Task: estimate the r2SCAN+D3(BJ) result for ordered SnS$_{0.5}$Se$_{1.5}$ in P2$_1$/m.
Answer: mean layer spacing 6.170 angstrom